{"compound": "amorphous InGaZnO4", "system": "In atom (bonded to 6 O; 3.76 Å from the defect) at interstitial H (charge +1; as a hydroxyl; nearest metals Ga at 2.4 Å, Zn at 2.4 Å, Zn at 2.5 Å, Zn at 2.8 Å and Ga at 2.9 Å)", "method": "r2SCAN", "remark": "such values missed their lab check, which had only other elements; a learned potential made the glass", "C_Q(¹¹⁵In) [MHz]": 137, "EFG tensor asymmetry": 0.06}